DFT results

Q: What does PET-OMAD-S (machine-learned potential) give for LiPt3Sr2As4 [P-4m2]?
A: The shear modulus (Hill average) is 30.64 GPa, the Young's modulus (Hill average) is 83.00 GPa, the elastic constant C11 is 124.9 GPa, the elastic constant C12 is 69.24 GPa, the elastic constant C13 is 85.19 GPa and the elastic constant C33 is 132.0 GPa.